Simulation summary

BaN2O4SrTa2 in I4mm | AM05 (remark: doubtful: it includes the strain energy of another functional's geometry) | alloy formation enthalpy from the P4mm parent compounds SrTaNO2 and BaTaNO2: 3.885 meV per atom